yttrium pentaphosphide (YP5) in No. 11, (001) surface, 5.2 Å film by HSE12s => calculated E_g 0.00 eV
Ti3Ga2N in No. 213 by PBEsol => mean atomic volume 13.0 A^3/atom
MoRh4 in No. 87, (110) surface, 8.5 Å film by HSE06 (remark: doubtful: it includes the strain energy of another functional's geometry) => surface energy 2.65 J/m^2
TiNi2CuAl2 in No. 38 by HSE06 => calculated E_g 0.00 eV
Ba2HfO4 in No. 139, point defect Lu_Hf, 1 in 5 by r²SCAN => maximum local spin moment 0.235 μ_B
SrZnSb2 in No. 139 by BLYP => calculated energy gap between occupied and unoccupied states 0.000 eV
Mn4RhAu3Sb4 in P-43m by LDA (remark: doubtful: it includes the strain energy of another functional's geometry) => E_f 0.16 eV atom⁻¹
AgBr3 in R-3m, (11-20) surface, 12.5 Å film by HSE06 => calculated E_g 1.46 eV
AISe (AgInSe2) in No. 166, point defect Ta_Ag, 1 in 13 by MACE-MPA-0 (machine-learned potential) => substitution energy -0.81 eV
L12 TaIr3 in No. 221, (311) surface, 3.5 Å film by PBEsol => work function Φ 4.77 eV
GeBi2Te4 in No. 166, point defect Au_Ge, 1 in 4 by r2SCAN+rVV10 => lattice parameter a 4.321 Å, unit cell dimension c 41.38 Å, average nearest-neighbor distance at the 6-coordinate dopant site 2.951 Å, relative variation of the volume per atom -2.018 %
Rh2WO6 in No. 136, (001) surface, 13.5 Å film by r2SCAN+SOC => electron affinity 4.25 eV